transition-state theory on ωB97M-V//r²SCAN+rVV10 run on amorphous HfO2 with 6.7×10¹⁴ OH/cm², bis(ethylcyclopentadienyl)ruthenium adsorbed on a full inhibitor layer of ethanol (bound by EtOH + OH* → C2H5O* + H2O; 5.9 per nm²), less one molecule per cell,, 1.19 nm² surface unit cell, gas-phase pressure of 10 Pa (remark: not checked against measurements; one patch of a glass that a learned potential made; with estimated vibrations) finished: log10 of the equilibrium fractional coverage by the intact molecule, ignoring reactions (250 °C) = -5.2
r²SCAN on r²SCAN+rVV10 geometries run on non-crystalline Al2O3 carrying 7.2 fluorine atoms per nm² of surface, C atom (bonded to H and 3 F) of intact adsorbed CHF3, at a coverage of 0.90/nm² (remark: one small patch, and a learned potential made the glass; the surface is metastable, as it has a lower form) finished: Bader charge of C (ground state) = 1.75 e
r²SCAN+rVV10 run on OH-terminated α-cristobalite SiO2(101) with 4.9 single Si-OH groups per nm², band of the O-H stretch of weakly hydrogen-bonded OH bonded to Si (4 modes per cell) at the reacting site before the step O-H* + MoOCl4 → O-MoOCl3* + HCl, lateral cell size 1.6 nm² finished: mean length of the stretching bonds = 0.968 Å, Cartesian force constant between the bond's two atoms (along the bond) = 47.1 eV/Å², hydrogen-bond length from H to O = 2.30 Å
rev-vdW-DF2 run on Ni-doped Rh(110) (one substitutional dopant, site 1.2 Å below the surface) (remark: this method missed its lab check on pure metals) finished: substitution energy (Ni taken from ferromagnetic solid Ni, Rh returned to solid Rh) = 0.16 eV, segregation energy (from the like site 5.2 Å deep, negative if this site is favored) = 0.01 eV
RPBE//rev-vdW-DF2 run on dissociation of Al(CH3CH(CH2)CH3)F* into AlF* and CH3CH(CH2)CH3* on Al/Ni-terminated NiAl(110) (remark: this method puts whole depositions too far uphill) finished: reaction energy (each species adsorbed separately) = 0.86 eV
HSE06-D3(BJ)//r²SCAN+rVV10 run on amorphous Si3N4 with surface densities of 4.3 NH2 and 4.3 NH per nm², reaction MoOF4 → MoOF3* + F* at a full inhibitor layer of acetylacetone (enol) (bound by Hacac + NH2* → C5H7O2* + NH3; 3.4 per nm²), less one molecule per cell,, lateral cell area: 1.16 nm² (remark: not checked against measurements; an unconfirmed saddle; its edge-sharing tetrahedra may be unusually reactive; one patch of a glass that a learned potential made; other bonds change too; the slab has a lower form) finished: transition-state energy (relative to the separated reactants) = 0.90 eV, activation barrier (from the adsorbed state) = 2.04 eV, shift of the transition-state energy by the inhibitor (inhibited less uninhibited surface, each at its best site) = 1.31 eV
CCSD(T)//ωB97X-D3(BJ) run on gaseous NHEt, name: ethylaminyl radical finished: adiabatic electron affinity = 0.59 eV
DFT-r2SCAN run on underdense amorphous InGaZnO4 of density 5.24 g/cm³, Zn atom (bonded to 4 O; 3.36 Å from the defect) at an O vacancy (charge +2; the missing O was bonded to 1 Ga and 2 Zn; nearest metals Zn at 2.1 Å, Zn at 3.1 Å, Zn at 3.3 Å, Zn at 3.4 Å and In at 3.4 Å) (remark: such values missed their lab check; a learned potential made the glass; includes a lasting rearrangement of the glass; the sign means little, as η is near 1) finished: quadrupole coupling C_Q of ⁶⁷Zn = 25.2 MHz, field-gradient asymmetry η = 0.99
PBEsol on rescaled r²SCAN geometries run on added hydrogen atom in amorphous Ni50Zr50, one simulation cell, energetically preferred site, four Zr atoms at 2.05, 2.09, 2.16 and 2.16 Å, ZPE neglected (remark: the same calculation in r2SCAN missed its lab check on diffusion barriers; a learned potential made the glass) finished: solution energy at the most stable site (per atom, from H2 gas) = -0.92 eV
DFT-PBEsol run on perovskite-phase SrTiO3 with Ca occupying 4 of the Sr sites in 8 formula units, one quasi-random cell, (001) film clamped to the lattice of SrMoO3, space group Pm, pseudocubic axes a ≤ b, single domain at 0 K and fixed strain (remark: the same calculation in r2SCAN+rVV10 missed its lab check; the perovskite cell's tilts and polarity may come from its cation order; for one orientation of the dopants; the cell is polar, so this may be a frozen ferroelectric's response; omits the quantum motion that keeps real SrTiO3 non-polar) finished: mean static permittivity = 50.6, static permittivity normal to the film = 58.2, static permittivity along a = 32.3, static permittivity along b = 61.3, static permittivity along c = 58.2
r²SCAN-D4//ωB97X-D3(BJ) run on gas-phase ion-pair dissociation e⁻ + TaF3Cl2 → TaF3Cl⁺ + Cl⁻ + e⁻ (remark: not checked against measurements) finished: thermochemical threshold energy at 0 K = 8.12 eV
r²SCAN+rVV10//rev-vdW-DF2 run on the reaction RuO(Me-amd)* → Ru(Me-amd)* + O* on Ru(10-15), Me-amd: N,N'-dimethylacetamidinate (remark: this method puts whole depositions too far uphill) finished: reaction energy (each species adsorbed separately) = -0.28 eV